With r2SCAN, we obtain for Al$_{32}$Sb$_{16}$AsP$_{15}$ (110) [I-4] a surface energy γ of 0.79 J/m².

With r2SCAN, we obtain for Sn$_{2}$BaO$_{5}$ (001) [Pnma] a surface energy γ of 0.80 J/m².

Calculations on BiCaO$_{3}$ (11-1) [P2$_{1}$/c] with r²SCAN+rVV10 yield a surface energy γ of 1.01 J/m².

With r2SCAN, we obtain for PtIr$_{2}$La$_{6}$ (0001) [P-31m] a surface energy γ of 0.69 J/m².

Calculations on ordered ZnSe$_{0.8}$S$_{0.2}$ (312) [I-4] with r2SCAN yield a surface energy γ of 0.45 J/m².

Calculations on the (001) surface of NaCaTa2O6 [Cmmm] with r2SCAN yield a surface energy γ of 1.34 J/m².

Calculations on GaCu$_{2}$Te$_{3}$ (22-1) [Cc] with r²SCAN+rVV10 yield a surface energy γ of 0.58 J/m².

With PBEsol, we obtain for AlTiAu$_{2}$ (311) [Fm-3m] a surface energy γ of 1.48 J/m².

Calculations on SnMgAsP (100) [I2$_{1}$2$_{1}$2$_{1}$] with r²SCAN+rVV10 yield a surface energy γ of 0.90 J/m².

Calculations on Ga$_{9}$Ni$_{2}$Gd$_{3}$ (031) [Immm] with r2SCAN yield a surface energy γ of 1.22 J/m².

Calculations on the (110) surface of Pd4Se [P-421c] with r²SCAN+rVV10 yield a surface energy γ of 1.49 J/m².

Calculations on HgAg$_{2}$Se$_{2}$ (001) [P2$_{1}$/c] with r²SCAN+rVV10 (remark: perhaps lowered by a distortion) yield a surface energy γ of 0.42 J/m².